revPBE predicts that HfSn₂GeSi₂N₈ (Pm) has a calculated bandgap of 1.5 eV. DFT (r2SCAN) gives a neutral Br-on-Cl antisite defect (site 2 of 2) in ordered LiCl₀.₈Br₀.₂ (I4/mmm) (pure-element reservoirs, 50-atom supercell) a ΔEf of 0.6 eV. DFT (PBE) predicts that the barium silicide(11-20) surface (P6/mmm) (8.2 Å thin film) has a DOS within ~0.2 eV of EF of 0.383 states/eV per atom. DFT (PBEsol) predicts that N substituting for O (6-fold site) in Sc2O3 (P-3m1) (16.7% N) (remark: doubtful) has a largest local spin magnetic moment μ_spin of 0.657 Bohr magnetons. DFT (LDA) predicts that the (110) surface of Mo (Im-3m) (6.6 Å film) has a DOS within ~0.2 eV of EF of 0.992 states/eV per atom. HSEsol gives the LiCuO₂(100) surface (C2/m) (10.0 Å thin film) (remark: doubtful: the step to a band edge, which was taken from another method's bands, may not hold here) an ionization potential of 7.7 eV. DFT (LDA) gives substitutional Hg on the In site (next to 1 In and 3 Se) in ordered InSe₀.₅S₀.₅ (P-6m2) (with 6.25% mercury) a calculated gap between the highest occupied and lowest unoccupied levels of 0.000 eV. MS2 gives the (100) surface of GeSi2 (C2/m) (17.5 Å film, hydrogen-capped) an electron affinity of 3.7 eV. LDA (VWN) gives A-type Y2O3 (P-3m1) a calculated bandgap of 4.1 eV. Experimentally, Y2O3 (Ia-3) has a band gap of 5.6 eV (approximate value). DFT (PBEsol) predicts that ordered In₀.₅Ga₀.₅S (Pmn2₁) has a lowest optical-branch frequency at the BZ center (negative for an imaginary mode) of 49.08 cm^-1. PBE+D3(BJ) predicts that a sheet of PbZnSe₂ (R3m) (1-layer-thick film) has a cleavage energy of 0.3 J/m². DFT (LDA) predicts that ordered Ge₀.₅Si₀.₅P (Cm) (remark: doubtful: the gap is so narrow that the bands may be inverted) has a me* of 0.31 m_0.